At the PBEsol+D3 level, anti-K2NiF4-type Ba4As2O shows a computed energy gap of 0.74 eV. At the WC level, ordered HfGe0.5Si0.5O4 in Pm, no. 6 shows a computed energy gap of 2.42 eV. According to HSE06@PBE, a 2D slab of BiInSeTe2 has a computed energy gap of 1.28 eV. At the GW (G0W0@PBEsol) level, barium aluminum tantalate in P4/mmm, no. 123 shows a computed energy gap of 2.54 eV. According to HSE06@PBE, MgLaLuO4 in I4mm (at 12 GPa) has a computed energy gap of 4.56 eV. At the DFT (PBEsol) level, HfWO5 in Cm, no. 8 shows a computed energy gap of 0.81 eV. According to DFT (PBEsol), InGaAl2Se6 in R3 (+1.12% shear strain between [0001] and [1-100]) has a computed energy gap of 0.21 eV. At the HSE06@PBE level, Ba2ZnBi2 in Ibam, no. 72 shows a computed energy gap of 0.50 eV. At the DFT (PBEsol) level, Ru2Pt in C2/m, no. 12 shows a computed energy gap of 0.00 eV. According to hybrid DFT (HSE06), tetragonal perovskite lead(II) titanate has a computed energy gap of 3.27 eV. According to DFT (PBE), ordered Hf0.5Ti0.5Ge in Pmma, no. 51 (uniaxial [001] strain of -1.2%) has a computed energy gap of 0.00 eV. Experiment gives LaCo2P2 (I4/mmm) a band gap of 0 eV (a metal, no gap). According to DFT (PBEsol), ThCr2Si2-type LaCo2P2 (NSP calculation) has a computed energy gap of 0.00 eV.